Simulation summary

calcium vanadium oxide (Ca5VO6) [C2/m] was studied in r²SCAN+rVV10 (remark: not the ground state), where its largest atomic spin magnetic moment equals 2.411 μ_B.
Neutral niobium on the tantalum site (NbTa) in TaNbRu5Co intermetallic [P4/mmm] (32-atom cell, chemical potentials of the pure elements) was studied in DFT (LDA) (remark: doubtful: it includes the strain energy of another functional's geometry), where its ΔEf equals 0.27 eV.
W substituting for Ca in CaF2 [Fm-3m] (1 in 8) was studied in r²SCAN+D3(BJ)-ATM, where its substitution energy equals 11.02 eV.
A neutral iridium vacancy (VIr) in HfIr2Zn intermetallic [Fm-3m] (32-atom cell, chemical potentials of the pure elements) was studied in DFT (r2SCAN), where its ΔEf equals 1.79 eV.
Tin incorporated on the copper sublattice (SnCu) in infinite-layer CaCuO2 (doped with 12.5% tin) was studied in DFT-PBEsol, where its D(E) averaged from about 0.4 eV below to about 0.4 eV above EF equals 0.119 states/eV per atom.
Within MS1, TiSe2 [P-3c1] (remark: doubtful: the result may owe much to the strain of another method's geometry) is found to have a D(E) averaged from about 0.4 eV below to about 0.4 eV above EF of 0.251 states/eV per atom.
Sodium incorporated on the magnesium sublattice (NaMg) in wolframite-type magnesium tungsten oxide [P2/c] (1 of 4 replaced) was studied in AM05, where its net spin magnetic moment per cell equals 1 μ_B and its largest atomic spin magnetic moment equals 0.364 μ_B.
Fe14CoNi [I4/mmm] was studied in PBEsol+SOC, where its magnetic moment equals 2.21 μB per atom.
Within vdW-DF2, the (110) surface of NbV4W5 [P4/mmm] (4.4 Å film) is found to have an electron work function of 4.82 eV.
A (11-20) slab of hafnium telluride (HfTe) [P-6m2] (7.4 Å slab) was studied in DFT (r2SCAN) (remark: doubtful: the gap is so narrow that the bands may be crossed or inverted), where its theoretical Eg equals 0.08 eV.
Ni substituting for Co in Cr2Rh9Co [P4/mmm] (1 in 4) was studied in MACE-MPA-0 (machine-learned potential), where its substitution energy equals -0.10 eV.
Within hybrid DFT (HSE06), a (001) slab of rhodium niobium oxide (RhNbO4) [P2/c] (5.1 Å slab) is found to have an E_vac − E_VBM of 6.74 eV.
Within DFT-PBEsol, a (010) slab of ordered Sr0.5Ca0.5O2 [C2/m] (4.7 Å slab) is found to have a surface energy σ of 0.61 J/m².
Within PBEsol+U, Co substituting for Ni in Li2NiO3 [C2/m] (1 in 12) is found to have a net spin magnetic moment per cell of 3.007 μ_B and a largest atomic spin magnetic moment of 2.399 μ_B.
A (10-10) slab of Mg4AuZn3 intermetallic [R-3m] (5.3 Å slab) was studied in BEEF-vdW, where its D(E) averaged from about 0.2 eV below to about 0.2 eV above EF equals 0.433 states/eV per atom.
A (010) slab of Rh2CoCu2Al5 intermetallic [Amm2] (8.3 Å slab) was studied in DFT (r2SCAN), where its magnetic moment equals 0.08 μB per atom.